amorphous SiO2 with 4.1 OH/nm², reaction O-[C4H12NSi]* + Ti(NMe2)4 → O-Ti(NMe2)3* + [C4H12NSi]NMe2 (Ti(NMe2)4 = tetrakis(dimethylamido)titanium) at a full inhibitor layer of bis(dimethylamino)dimethylsilane (bound by SiMe2(NMe2)2 + H* → SiC4H12N* + C2H7N; 2.1 per nm²), less one molecule per cell,, 1.45 nm² cell / rev-vdW-DF2//r2SCAN+rVV10 (remark: not checked against measurements; a higher saddle may lie on the way; an unconfirmed saddle; one patch of a glass that a learned potential made; the reference layer relaxed to a lower form; the slab has a lower form) / ΔE‡ relative to the separated reactants 0.86 eV / barrier height measured from the adsorbed state 1.51 eV
amorphous Al2O3 with 7.2 OH/nm², reaction Mo(CO)6 → Mo(CO)5* + CO at a full inhibitor layer of isopropanol (bound by iPrOH + OH* → C3H7O* + H2O; 3.6 per nm²), less one molecule per cell,, 1.11 nm² cell / r2SCAN+rVV10 (remark: not checked against measurements; one patch of a glass that a learned potential made; the slab has a lower form) / ΔE‡ relative to the separated reactants 0.95 eV / barrier height measured from the adsorbed state 1.65 eV / final-state energy with products adsorbed, relative to reactants at infinite separation 0.58 eV / reaction energy to the fully separated products, referenced to the separated reactants 0.67 eV
bare TiN(100) surface, reaction [C5H7O2]* + RuCp2 → C5H5* + [C5H7O2]Ru(C5H5)* (RuCp2 = bis(cyclopentadienyl)ruthenium) at a full inhibitor layer of acetylacetone (enol) (bound by Hacac → C5H7O2* + ½ H2; 3.4 per nm²), 1.78 nm² cell / r2SCAN+rVV10 (remark: not checked against measurements; from a constrained structure, not a true saddle) / ΔE‡ relative to the separated reactants 5.47 eV / barrier height measured from the adsorbed state 6.06 eV
pristine W(110), reaction HfCp(NMe2)3 → C11H22HfN3* + H* (by C-H scission; HfCp(NMe2)3 = (cyclopentadienyl)tris(dimethylamido)hafnium) at a full inhibitor layer of butylphosphonic acid (bound by BuPO3H2 → PC4H10O3* + ½ H2; 5.4 per nm²), less one molecule per cell,, 1.48 nm² cell / r2SCAN+rVV10 (remark: not checked against measurements; from a constrained structure, not a true saddle; the reference layer relaxed to a lower form) / ΔE‡ relative to the separated reactants 5.17 eV / barrier height measured from the adsorbed state 5.80 eV / ΔE‡ shift of the TS level by the inhibitor (inhibited − uninhibited, best site on each) 8.38 eV